DFT results

Compound & Space group & Case & Functional & Average nearest-neighbor distance [Å] & Film thickness (nucleus to nucleus) [Å] & Minimum interatomic distance [Å] \\
\hline
Y2CoZn (1 1 0) surface & P4/mmm & d_slab = 9.6 Å & PBEsol & 2.734 & 7.269 & 2.593 \\